Formula  Symmetry  Case  Theory  Remark  Result
BaCaSnO4  Cmc2_1  -  GAM  -  electron effective mass m* 0.44 mₑ
Sc5Co4Pd  P4/mmm  (001) plane strained biaxially by -3%, remaining dimensions unchanged  r2SCAN meta-GGA  doubtful  E(ε) − E(0) 27.91 meV atom⁻¹
HfSn3S7Se  R3m  -2.4% biaxial strain in the (0001) plane  MACE-MPA-0 (machine-learned potential)  -  volume per atom 23.6 Å³ per atom
Ba5Ga5Ge  P-6m2  -  DFT (PBEsol)  -  volume per atom 29.2 Å³ per atom